DFT results

Within DFT-r2SCAN, TiAuGa2 [P4/mmm] is found to have a proportion of the positive part of the thermal expansion coefficient α at 300 K cancelled by phonons with Grüneisen parameter γ < 0, from the r2SCAN functional of 0.00 %, an αV/3 at 300 K (r2SCAN, full QHA) of 16.0 ppm/°C and a thermal mismatch stress per kelvin on silicon (r2SCAN thermal expansion) of 2.37 MPa/K.